Formula  Symmetry  System  Theory  Remark  Surface energy [J/m²]
hexagonal ZnS  -  (11-20) surface, d_slab = 5.7 Å  PBE+D3  doubtful: it includes the strain energy of another functional's geometry  0.8
Al3NiRu2  Cmmm  (010) surface, d_slab = 18.5 Å  DFT-PBE  doubtful: it includes the strain energy of another functional's geometry  2.2
rock-salt YN  Fm-3m  (001) surface, d_slab = 7.4 Å  DFT-PBE  -  1.0
ordered Sc0.5In0.5N  P4/mmm  (110) surface, d_slab = 6.8 Å  DFT (LDA)  doubtful: it includes the strain energy of another functional's geometry  1.2